DFT results

| formula | space group | case | method | remark | result |
|---|---|---|---|---|---|
| L12 MnPt3 | Pm-3m, #221 | point defect Pd_Pt, 1 in 24 | DFT-r2SCAN | - | D(E) averaged from about 0.4 eV below to about 0.4 eV above EF 0.666 states/eV per atom; spin polarization P close to the Fermi level 12.73 %; total magnetic moment per cell 35.12 μ_B; maximum site-projected spin moment 3.991 μ_B |
| HfTaSn2S8 | C2/m | In substituting for Sn, 1 in 4 | rVV10 | - | D(E) averaged from about 0.4 eV below to about 0.4 eV above EF 0.369 states/eV per atom |
| tetragonal Ca2O7Ru2 | I4_1/amd, #141 | point defect Gd_Ca, 1 in 8 | DFT-r2SCAN | doubtful: the cell isn't fully relaxed | D(E) averaged from about 0.4 eV below to about 0.4 eV above EF 0.220 states/eV per atom; spin polarization P close to the Fermi level -26.45 %; total magnetic moment per cell 12.21 μ_B; maximum site-projected spin moment 6.889 μ_B |
| tetragonal ordered Sr0.5Ca0.5Bi3 | P4/mmm, #123 | point defect Ba_Sr, 1 in 4 | DFT-r2SCAN | doubtful | D(E) averaged from about 0.4 eV below to about 0.4 eV above EF 0.534 states/eV per atom |
| Ta4Nb2TiC7 | Cm | neutral Ta-on-Nb antisite (site 2 of 2), 42-atom cell | r2SCAN-L | doubtful | D(E) averaged from about 0.4 eV below to about 0.4 eV above EF 0.344 states/eV per atom |
| ScGe2 | Cmcm | Al substituting for Ge (next to 2 Ge and 6 Sc), 1 in 36 | DFT-HSE06 | - | D(E) averaged from about 0.4 eV below to about 0.4 eV above EF 0.321 states/eV per atom |
| tetragonal Mg2Pd3Sc | P4/mmm, #123 | point defect Pd_Mg^{0}, 24-atom cell | DFT-r2SCAN | - | D(E) averaged from about 0.4 eV below to about 0.4 eV above EF 0.414 states/eV per atom |
| triclinic As2AuF12 | P-1, #2 | point defect Cl_F (site 5 of 6), 1 in 24 | rVV10 | - | D(E) averaged from about 0.4 eV below to about 0.4 eV above EF 0.184 states/eV per atom |
| tetragonal Al4Ga2PdY | P4/mmm, #123 | point defect V_Pd^{0}, 32-atom cell | DFT-r2SCAN | - | D(E) averaged from about 0.4 eV below to about 0.4 eV above EF 0.225 states/eV per atom |
| trigonal AlAs2Ti6 | P31m, #157 | - | LAK | - | D(E) averaged from about 0.4 eV below to about 0.4 eV above EF 0.506 states/eV per atom |
| orthorhombic AgAl4Au3La2 | C222, #21 | point defect In_Al (site 2 of 3), 1 in 12 | BEEF-vdW | - | D(E) averaged from about 0.4 eV below to about 0.4 eV above EF 0.562 states/eV per atom |
| HfCuAl5 | P4/mmm | - | rev-vdW-DF2 | - | D(E) averaged from about 0.4 eV below to about 0.4 eV above EF 0.408 states/eV per atom |
| rhombohedral ordered InTe0.5Se0.5 | R-3m, #166 | point defect P_Se, 1 in 7 | DFT-HSE06 | - | D(E) averaged from about 0.4 eV below to about 0.4 eV above EF 0.380 states/eV per atom |
| Mo3B2 | P4/mbm | Mg substituting for Mo (6-fold site), 16.7% Mg | SCAN+rVV10 | - | D(E) averaged from about 0.4 eV below to about 0.4 eV above EF 0.317 states/eV per atom |
| monoclinic Ni2Si4Zr3 | C2/m, #12 | point defect Nb_Zr (13-fold site), 1 in 9 | DFT-PBEsol | - | D(E) averaged from about 0.4 eV below to about 0.4 eV above EF 0.404 states/eV per atom |
| Si5C7 | Pmm2 | neutral Si-on-C antisite (site 6 of 7), 48-atom cell | DFT-r2SCAN | - | D(E) averaged from about 0.4 eV below to about 0.4 eV above EF 0.108 states/eV per atom |
| monoclinic GeNiPt5Si2 | Cm, #8 | point defect V_Pt^{0} (11-fold site), 27-atom cell | optB86b-vdW | - | D(E) averaged from about 0.4 eV below to about 0.4 eV above EF 0.271 states/eV per atom |
| triclinic S5V3 | P1, #1 | - | BEEF-vdW | - | D(E) averaged from about 0.4 eV below to about 0.4 eV above EF 0.561 states/eV per atom; spin polarization P close to the Fermi level 26.07 %; maximum site-projected spin moment 1.854 μ_B |
| tetragonal Ba3Nb2S7 | I4/mmm, #139 | - | N12 | - | D(E) averaged from about 0.4 eV below to about 0.4 eV above EF 0.269 states/eV per atom |
| tetragonal SeZn4Zr3 | I4/mcm, #140 | point defect In_Zn, 1 in 16 | r2SCAN+SOC | - | D(E) averaged from about 0.4 eV below to about 0.4 eV above EF 0.474 states/eV per atom |
| hexagonal N2Sc3Sn | P6_3/mmc, #194 | point defect Sc_Sn^{0}, 36-atom cell | DFT (LDA) | - | D(E) averaged from about 0.4 eV below to about 0.4 eV above EF 0.412 states/eV per atom |
| orthorhombic CrGeNi | Cmcm, #63 | point defect V_Ge^{0}, 24-atom cell | DFT-PBEsol | - | D(E) averaged from about 0.4 eV below to about 0.4 eV above EF 0.605 states/eV per atom; total magnetic moment per cell 0.000 μ_B; maximum site-projected spin moment 2.585 μ_B |
| triclinic Ga4In7Sr3 | P-1, #2 | - | r2SCAN+rVV10 | - | D(E) averaged from about 0.4 eV below to about 0.4 eV above EF 0.322 states/eV per atom |
| cubic In2Mg6N | Fm-3m, #225 | - | r2SCAN+D3(BJ)-ATM | - | D(E) averaged from about 0.4 eV below to about 0.4 eV above EF 0.383 states/eV per atom |
| MnIrPt2 | P4/mmm | Cu substituting for Ir, 1 in 8 | DFT-r2SCAN | - | D(E) averaged from about 0.4 eV below to about 0.4 eV above EF 0.728 states/eV per atom; spin polarization P close to the Fermi level 2.39 %; total magnetic moment per cell 0.290 μ_B; maximum site-projected spin moment 3.882 μ_B |
| cubic CuNi4Zr | F-43m, #216 | point defect Ni_Cu^{0}, 24-atom cell | DFT (LDA) | - | D(E) averaged from about 0.4 eV below to about 0.4 eV above EF 0.894 states/eV per atom |
| orthorhombic Ag2Nb3 | Fmmm, #69 | - | DFT (LDA) | - | D(E) averaged from about 0.4 eV below to about 0.4 eV above EF 0.668 states/eV per atom |
| rhombohedral CuLaO3 | R-3c, #167 | - | DFT-PBEsol | - | D(E) averaged from about 0.4 eV below to about 0.4 eV above EF 0.258 states/eV per atom |
| tetragonal ordered ZrPdCuGa0.5Al0.5 | P-4m2, #115 | point defect In_Pd, 25% In | DFT-HSE06 | - | D(E) averaged from about 0.4 eV below to about 0.4 eV above EF 0.259 states/eV per atom |
| B2 CoTi | - | point defect Li_Ti, 1 in 16 | r2SCAN+rVV10 | - | D(E) averaged from about 0.4 eV below to about 0.4 eV above EF 0.532 states/eV per atom; spin polarization P close to the Fermi level 64.58 %; total magnetic moment per cell 12.18 μ_B; maximum site-projected spin moment 1.359 μ_B |
| rhombohedral AlCr3Nb2 | R-3m, #166 | point defect Al_Nb^{0}, 24-atom cell | DFT-HSE06 | - | D(E) averaged from about 0.4 eV below to about 0.4 eV above EF 0.535 states/eV per atom |
| tetragonal Al3Ca2Pt4Si | P-4m2, #115 | - | DFT-HSE06 | - | D(E) averaged from about 0.4 eV below to about 0.4 eV above EF 0.376 states/eV per atom |